Calculated properties

* V_O decorated with 2 H near the interface between SiO2 and the (11-20) face of 4H-SiC, 0.6 Å into the a-SiO2 from interface 1: HSE06 (remark: one site in one model; one charge is only metastable; this method missed its lab check) Fermi level above the 4H-SiC VBM at which charge states -1 and -2 have equal formation energy 3.38 eV